| Formula | Space group | Method | Theoretical band gap Eg [eV] |
|---|---|---|---|
| magnesite (magnesium carbonate) | R-3c | r2SCAN+D3(BJ)-ATM | 5.83 |